Calculated properties

The band of the Si-O stretch of OH bonded to Si (mixed with the motion of the slab's own bonds; one mode per cell) at the reacting site before the step O-H* + SiMe3(NMe2) → O-SiMe3* + HNMe2 on α-cristobalite SiO2(101) with 2.4 OSiMe3 and 2.4 OH per nm² (1.6 nm² cell) was studied in GGA-PBEsol (remark: one of several forms of this termination), where its d_avg of the bonds involved in the stretching mode equals 1.631 angstrom.